{"compound": "Ta4NbRe3", "space_group": "P4/mmm, No. 123", "method": "PBEsol", "ρ_calc [g/cm³]": 17.47, "energy relative to the most stable decomposition products [meV/atom]": 17, "D(EF) [per eV per atom]": 0.33}
{"compound": "Mo8B3", "space_group": "P4", "method": "r2SCAN", "ρ_calc [g/cm³]": 9.26, "energy relative to the most stable decomposition products [meV/atom]": 134, "cohesive energy [eV/atom]": 5.92, "D(EF) [per eV per atom]": 0.64}
{"compound": "Hf2Co2SnSb", "space_group": "P321", "method": "r2SCAN", "ρ_calc [g/cm³]": 11.48, "energy relative to the most stable decomposition products [meV/atom]": 157, "cohesive energy [eV/atom]": 5.05, "D(EF) [per eV per atom]": 0.45}
{"compound": "BeAlAsTe", "space_group": "R3m", "method": "r2SCAN", "ρ_calc [g/cm³]": 4.33, "energy relative to the most stable decomposition products [meV/atom]": 17}
{"compound": "Ge2Ta2O9", "space_group": "R-3c, No. 167", "method": "r2SCAN", "ρ_calc [g/cm³]": 7.78, "energy relative to the most stable decomposition products [meV/atom]": 37, "cohesive energy [eV/atom]": 6.25}
{"compound": "ordered AgGa0.5Al0.5Se2", "space_group": "I-4, No. 82", "method": "r2SCAN", "ρ_calc [g/cm³]": 5.27, "energy relative to the most stable decomposition products [meV/atom]": 1, "cohesive energy [eV/atom]": 3.42}
{"compound": "Hf2N2Te", "space_group": "P-3m1, No. 164", "method": "r2SCAN", "ρ_calc [g/cm³]": 10.41, "cohesive energy [eV/atom]": 6.54, "D(EF) [per eV per atom]": 0.10}
{"compound": "RbV3Mo2O14", "space_group": "Cm", "method": "r2SCAN", "ρ_calc [g/cm³]": 3.48, "energy relative to the most stable decomposition products [meV/atom]": 53, "cohesive energy [eV/atom]": 5.58}
{"compound": "BaPb4Te5", "space_group": "Immm, No. 71", "method": "r2SCAN", "ρ_calc [g/cm³]": 7.24, "energy relative to the most stable decomposition products [meV/atom]": 22, "cohesive energy [eV/atom]": 3.27}
{"compound": "LiGe3N4", "space_group": "Aea2, No. 41", "method": "r²SCAN+rVV10", "ρ_calc [g/cm³]": 4.97, "energy relative to the most stable decomposition products [meV/atom]": 34, "cohesive energy [eV/atom]": 4.52}
{"compound": "Pt2Rh3O6", "space_group": "P-3m1, No. 164", "method": "r²SCAN+D4", "ρ_calc [g/cm³]": 10.30, "energy relative to the most stable decomposition products [meV/atom]": 76, "D(EF) [per eV per atom]": 0.41}
{"compound": "Li3Mn4As4", "space_group": "P-42m, No. 111", "method": "r2SCAN", "ρ_calc [g/cm³]": 4.21, "energy relative to the most stable decomposition products [meV/atom]": 61, "cohesive energy [eV/atom]": 3.25, "D(EF) [per eV per atom]": 0.40}